methylated a-SiO2 slab modeling SiOCH, bearing 2.8 Si-CH3 groups and 1.4 OH groups per nm², reaction EtSH → SEt* + H* (by S-H scission, opening one of the surface's Si-O bonds; EtSH = ethanethiol), 1.45 nm² surface unit cell, gas-phase pressure of 10 Pa
functional: transition-state theory on r2SCAN+rVV10
remark: this method missed its lab check on sticking probabilities; one patch of a glass that a learned potential made; the slab may have a lower form
Arrhenius parameter Ea for the rate constant from the adsorbed state at 250 °C: 1.43 eV
base-10 logarithm of the Arrhenius A factor for reaction from the adsorbed precursor state in s⁻¹ at 250 °C: 11.1
log10 of the first-order rate constant for reaction of the adsorbed species, in s⁻¹, at 250 °C: -2.7
log10 of the reverse rate constant in s⁻¹ at 250 °C: 2.3
log10(forward TOF / s⁻¹) at 250 °C, without the back reaction: -9.3

amorphous 1:1:4 indium-gallium-zinc oxide, H atom (neighbours Zn at 1.63 Å (which has 3 O), Ga at 1.83 Å (4 O); nearest O at 2.42 and 2.43 Å) at an O vacancy holding one H (charge 0; as H on metal; the missing O was bonded to 2 Ga and 2 Zn; nearest metals Zn at 1.4 Å, Ga at 1.9 Å, Ga at 2.3 Å, Zn at 2.6 Å and Zn at 3.0 Å)
functional: LAK on r2SCAN geometries
remark: not checked against measurements; a learned potential made the glass; this form is never the stable one in HSE06
A_iso(¹H): 113 MHz
weakest principal hyperfine coupling to the hydrogen-1 nucleus: 110 MHz
¹H hyperfine coupling tensor principal component (intermediate in magnitude): 112 MHz
largest-magnitude principal value of the ¹H hyperfine tensor: 117 MHz

HCO* ⟶ CO* + H* dissociation on the mixed Ru/Si-terminated (110) facet of RuSi (CsCl type)
functional: rev-vdW-DF2
remark: not checked against measurements
reaction energy with each species adsorbed separately: -0.94 eV

hydroxylated rutile SnO2(110), with 4.7 terminal OH and 4.7 bridging OH per nm², after replacing 0.8 OH per nm² by Cl, periodic surface cell, 1.29 nm² in area
functional: HSE06//r2SCAN+rVV10
remark: sensitive to the slab's thickness
ΔE_vac vs. the unmodified surface (referenced to the potential deep in the slab): 0.18 eV

gaseous MgCl(NEt2), name: chloro(diethylamido)magnesium
functional: ωB97X-D3(BJ)
charge on the Mg atom from Hirshfeld population analysis (HPA): 0.62 e
charge on the Cl atom from Hirshfeld population analysis (HPA): -0.38 e
net Hirshfeld charge on the diethylamide ligand: -0.24 e

m-HfO2, hafnium vacancy defect, total magnetization (μB): 1 for q = -1, 0 for q = -2, metastable minimum for q = -1
functional: HSE06
remark: one charge is never the lowest (negative U); the host also self-traps holes; from an extrapolated curve; such barriers missed their lab check, and real ones can be far lower
classical activation energy for hole capture at charge -2, from the CC diagram: 0.06 eV

an extra F atom in amorphous Ru50Ta50, mean over cells, without zero-point energy
functional: r2SCAN
remark: not checked against measurements; a saddle's energy may be too low, if the glass itself settled; for H in metallic glasses such barriers are mostly above the measured ones; a learned potential made the glass
permeation activation energy (per atom, referenced to gas-phase F2): -0.44 eV
activation energy for diffusion: 1.77 eV

tetragonal (P42/nmc) ZrO2 with Sr on 3.12% of the cation sites and compensating vacancies on 1.56% of the O sites, clamped to the polar phase's (111) plane at -1% biaxial strain, in its own lowest orientation, one quasi-random Zr31SrO63 cell
functional: PBEsol
remark: the same calculation in r2SCAN+rVV10 missed its lab check; functionals disagree widely
average low-frequency dielectric constant at constant strain: 71.2
static ε^S33 in the film frame, fourfold axis at ~55° to the film normal: 105.5
lowest principal static κ at fixed strain: 22.9
intermediate principal value of the clamped static dielectric tensor: 50.6
largest principal static dielectric constant at fixed strain: 140.2

a-In-Zn-O (cation ratio In:Zn = 2:1), O atom (bonded to 3 In; to 4 In without the defect; 3.97 Å from the defect) at interstitial H (charge -1; as H on metal; nearest metals In at 1.9 Å, In at 1.9 Å, In at 3.0 Å, In at 3.1 Å and In at 3.4 Å)
functional: LAK on r2SCAN geometries
remark: such values missed their lab check; a learned potential made the glass; the structure isn't a minimum in HSE06; usually not the lowest form at this charge
¹⁷O NMR quadrupolar coupling parameter C_Q: -2.19 MHz

clean Co(0001), reaction [C4H9S]* + MoO2Cl2 → Cl* + [C4H9S]MoO2Cl at a full inhibitor layer of butanethiol (bound by BuSH → C4H9S* + ½ H2; 6.1 per nm²), 1.47 nm² of surface per supercell
functional: rev-vdW-DF2//r2SCAN+rVV10
remark: not checked against measurements
reaction energy from the separated reactants to the adsorbed products: 0.95 eV

gas-phase dissociation Htfac → CH3C(O)CHC(CF2)OH + F, parent molecule: trifluoroacetylacetone (enol)
functional: B2GP-PLYP-D3(BJ)//ωB97X-D3(BJ)
remark: not checked against measurements
bond dissociation energy at 0 K: 4.89 eV

amorphous Al2O3 with 7.2 OH per nm², reaction [C6H6N]* + Mo(PhEt)2 → [C6H6N]Mo(PhEt)* + PhEt (Mo(PhEt)2 = bis(ethylbenzene)molybdenum) at a full inhibitor layer of aniline (bound by aniline + OH* → C6H6N* + H2O; 4.5 per nm²), 1.11 nm² cell
functional: optB88-vdW//r2SCAN+rVV10
remark: not checked against measurements; one patch of a glass that a learned potential made; the slab has a lower form
reaction energy from the separated reactants to the adsorbed products: 1.16 eV
overall reaction energy, separated reactants to separated products: 1.87 eV

3C-SiC (F-43m), rhodium replacing silicon, defect charge +1, carrier-phonon scattering not included
functional: r2SCAN + T-matrix and Boltzmann transport
remark: this method missed its lab check on dopants that give free carriers; the defect's scattering is probably a little low; may not be converged in the phonon mesh; rough, as it's largely extrapolated to long waves
lattice part of the thermal conductivity at 300 K with 1 × 10²¹ defects per cm³: 78.0 W/m-K

surface reaction CoH(PF3)4_ads → Co(PF3)4_ads + H_ads on CoSi(100), Co/Si termination
functional: harmonic transition-state theory on RPBE//rev-vdW-DF2
remark: no saddle was found on the path
base-10 logarithm of the per-site reverse rate constant in s⁻¹ at 300 °C and unit coverages: 11.6
log10 of the reaction probability per incident gas molecule at 300 °C: -12.0

wurtzite Al0.67Sc0.33N with Ga on 25% of the cation sites, stress-free, one quasi-random Al20Sc16Ga12N48 cell, uniform polarization reversal through the layered hexagonal structure
functional: r2SCAN
remark: not checked against measurements
polarization reversal barrier: 147.7 meV per formula unit
energy of the switched state referenced to the as-built state, dopants staying on the same sites: 0.4 meV per formula unit

Si(111) with one H bonded to every outermost Si atom, etch step (*Si)SiH3 + HF(g) → *SiH + SiH3F(g) (HF breaking the last Si-Si back bond), periodic surface cell, 1.15 nm² in area
functional: transition-state theory on ωB97M-V//r2SCAN+rVV10 with a CCSD(T) cluster correction
remark: r2SCAN+rVV10 missed its lab check on barriers
log10 of the rate of passing over the activation barrier in s⁻¹ per available site, gas reactant at 1 Torr, 25 °C: -24.2
log10 of the rate of passing over the activation barrier in s⁻¹ per available site, gas reactant at 1 Torr, 250 °C: -12.7
log10 of the rate of passing over the activation barrier in s⁻¹ per available site, gas reactant at 1 Torr, 600 °C: -6.5

bare NiAl(110), N atom (bonded to 3 C, and to Al of the surface) of intact adsorbed NMe3, coverage 1.08 per nm²
functional: r2SCAN+rVV10
r(N-C): 1.48 Å
interatomic distance of the N-Al bond (adsorbate to substrate): 2.20 Å
height above the topmost non-hydrogen atom of the adsorbate-free surface: 2.5 Å

bare, unpassivated amorphous InGaZnO4, O atom (in CHO2; bonded to C, and to Zn of the surface) of reacted HCOOH (split into CHO2 (on In and Zn) and H (on O)), at a coverage of 0.86/nm²
functional: r2SCAN ΔSCF on r2SCAN+rVV10 geometries
remark: its lab check passed, but had no case like this; one small patch, and a learned potential made the glass; other products may be lower
O 1s BE (vs. E_vac of the adsorbate-free surface, one-point calibration to experiment): 538.27 eV
oxygen 1s core-electron binding energy shift (ΔCEBE) from the same level in the substrate: 2.23 eV
initial-state term of ΔEB(O 1s) relative to the substrate line: 1.03 eV
relaxation contribution to the O 1s chemical shift with respect to the substrate peak: 1.20 eV

WO3(001) (monoclinic, clean surface), ordered monolayer of the carboxylic acid C13H10O2 (R-COOH → RCOO* + H*, R = biphenyl-4-yl, H* on a surface anion), surface density 1.84 molecules per nm², 1 in each cell
functional: r2SCAN+rVV10 on rev-vdW-DF2 geometries
remark: not checked against measurements; protons moved, so the layer isn't quite the equation's product
reaction energy per molecule relative to the uncoated surface and gas-phase molecules (negative = favorable): -1.85 eV

α-AlF3(01-12) with an added AlF3 monomer, reaction Al* + 3 F* + H2(g) → AlHF2(g) + HF(g) at the added Al atom (originally bonded to 5 F), periodic surface cell, 1.92 nm² in area
functional: ωB97M-V//r2SCAN+rVV10
remark: r2SCAN+rVV10 missed its lab check on which materials etch
energy change of the overall reaction per etched atom: 4.83 eV

Si substituting for Al paired with C substituting for N at the 180° domain wall on (21-30) in wurtzite AlN, IDB* domain wall, kink-to-kink distance 2½ cells, step carried by the kinks already present, charge 0, two-site defect at (0.333, 0.667, 0) and (-0.333, 0.333, 0) of the nonpolar parent unit cell, planar defect density of 1 per 82 Å² of wall
functional: HSE06 on r2SCAN+rVV10 geometries
remark: not checked against measurements
defect binding energy at the domain wall, where positive values favour binding: 0.073 eV
magnitude of the defect energy difference between the two domains: 0.000 eV

gas-phase reaction Al(CH3CH(CH2)CH3)2(CH3O) → Al(CH3CH(CH2)CH3)(CH3O)(CH3) + CH3CHCH2
functional: transition-state theory on r2SCAN-D4//PBE0-D3(BJ) with Lindemann falloff
remark: the same calculation in ωB97M-V missed its lab check on main-group rates
log10(k/s⁻¹) at 300 °C and 100 Pa N2: 0.3

gas-phase dissociative electron attachment e⁻ + Sn(SiMe3)Cl3 → Sn(SiMe3)Cl2 + Cl⁻
functional: B2GP-PLYP-D3(BJ)//ωB97X-D3(BJ)
remark: not checked against measurements
Eth (thermochemical, 0 K): 0.16 eV

CaF2 (Fm-3m), fluorite-type structure, in shear on (111) along [11-2], other stresses relaxed
functional: r2SCAN
remark: past the first instability in r2SCAN
strain energy at 17.5% shear strain: 61.1 meV/atom
strain energy at 21% shear strain: 85.8 meV/atom
strain energy at 24.5% shear strain: 111.4 meV/atom
strain energy at 25.4% shear strain: 117.9 meV/atom
strain energy at 26.2% shear strain: 123.4 meV/atom
strain energy at 27.1% shear strain: 129.4 meV/atom

gas-phase electron-impact dissociative ionization e + Co(CO)2(NO)(NH3) → Co(CO)2(NO)⁺ + NH3 + 2e
functional: ωB97M-V//ωB97X-D3(BJ)
remark: not checked against measurements; spin-contaminated
Eth (thermochemical, 0 K): 8.18 eV

SiMe3(NMe2) adsorbed on hydroxylated monoclinic ZrO2(-111), with 4.5 bridging OH per nm², molecular adsorbate, areal density 0.75 nm⁻²
functional: RPA@PBEsol//r2SCAN+rVV10
remark: not checked against measurements; a bond of the surface opens
adsorption energy, negative when adsorption is favourable: -0.70 eV

aqueous conversion of [Ni(OH)3(H2O)3]⁻ (distorted octahedral, triplet) to [Ni(OH)3(H2O)2]⁻ (square pyramidal, triplet), water gained or lost referenced to the liquid
functional: ωB97M-V/SMD//B3LYP-D4 with no outer waters
remark: not checked against measurements
ΔG°(25 °C): -4.9 kJ/mol

the gas-phase dissociative electron attachment e⁻ + SiHF → SiH⁻ + F
functional: ωB97M-V//ωB97X-D3(BJ)
remark: not checked against measurements
Eth (thermochemical, 0 K): 5.09 eV

Ru (P63/mmc), isolated [0001] nanowire with a diameter of 0.64 nm, made, 10-atom repeat unit
functional: r2SCAN
remark: this method missed its lab check on elements' work functions; magnetic here, unlike the bulk, perhaps spuriously
workfunction ϕ: 4.35 eV

wurtzite ZnO(0001) surface hydroxylated with 5.6 OH/nm² at bridging sites, reaction O-H* + SiMe3(NMe2) → O-SiMe3* + HNMe2 (SiMe3(NMe2) = (dimethylamino)trimethylsilane), 1.08 nm² of surface per supercell
functional: rev-vdW-DF2//r2SCAN+rVV10
remark: r2SCAN+rVV10 missed its lab check on barriers; a lower path may exist; includes a rearrangement of the surface; the polar slab has an unscreened field
Ea from the adsorbed state: 0.80 eV

amorphous Ga2O3, Ga atom (bonded to 5 O at 1.83 to 2.28 Å), no defects, quench #2
functional: r2SCAN with semicore states
remark: such values missed their lab check; a learned potential made the glass
⁷¹Ga NMR quadrupolar coupling parameter C_Q: -16.6 MHz

elementary step CH3OH* + * → CH2OH* + H* on Mo(110)
functional: harmonic transition-state theory on rev-vdW-DF2
remark: this method missed its lab check on barriers
200 °C forward rate constant, log10(k/s⁻¹): 6.2
300 °C forward rate constant, log10(k/s⁻¹): 7.2
400 °C forward rate constant, log10(k/s⁻¹): 7.9
base-10 logarithm of the per-site reverse rate constant in s⁻¹ at 300 °C and unit coverages: 2.0
log10 of the reaction probability per incident gas molecule at 300 °C: -1.9